Simulation summary

We ran r2SCAN+rVV10 on an antiparallel bilayer of MgCl2 on HfS2 with AbC CbA stacking (registry given bottom first, anions in caps, strained to a shared lattice constant a) (remark: not checked against measurements) and found that its E − E(AbC AcB) is 55.40 meV per unit cell, its vertical distance between the nearest atomic planes of adjacent layers is 3.666 Å and its change in electrostatic potential from the bottom vacuum to the top vacuum is 79.2 mV. We ran rev-vdW-DF2//r2SCAN+rVV10 on the reaction Si-O-H* + SiH3(NiPr2) → Si-O-SiH3* + HNiPr2 (next cycle's ligand exchange; following O-H* + SiCl4 → O-SiCl3* + HCl and then O-SiCl3* + H2O → O-SiCl2(OH)* + HCl and then O-SiCl2(OH)* + H2O → O-SiCl(OH)2* + HCl and then O-SiCl(OH)2* + H2O → O-Si(OH)3* + HCl; the grafted Si is bonded to one O of the surface) on α-cristobalite SiO2(101) slab with 4.9 single Si–OH groups per square nanometer of surface (in-plane supercell area of 1.63 nm²) (remark: not checked against measurements) and found that its reactant Ead (negative for exothermic adsorption) is -0.87 eV, its ΔE_rxn (separated reactants → separated products) is -0.60 eV and its reaction energy from separated reactants to separated products at the most favorable site found is -0.75 eV. We ran LC-ωPBE-D3(BJ)/SMD//B3LYP-D4 with no outer waters on the aqueous conversion of [Sb(H3SiO4)(OH)2] (trigonal pyramidal, singlet, ligand bound by 1 O, protonated at O ×3) to [Sb(H3SiO4)(OH)2(H2O)] (seesaw, singlet, ligand bound by 1 O, protonated at O ×3) (balanced by liquid water; ligand, in any protonation state: silicate) (remark: not checked against measurements) and found that its ΔG° at 25 °C is 12.3 kJ mol⁻¹. When the decomposition of surface-bound N2O to surface-bound NO and N on Rh(111) with 3.0 coadsorbed CH2CHCH2 per nm² (in-plane cell area 1.01 nm²) is calculated with rev-vdW-DF2 (remark: this method missed its lab check on clean surfaces' barriers), the activation energy from the adsorbed reactant is 0.23 eV, the reverse reaction barrier with respect to separately adsorbed products is 2.03 eV, the transition-state energy relative to the gas-phase reactant is -0.51 eV and the TS energy shift, covered minus clean surface, gas-referenced is -0.11 eV.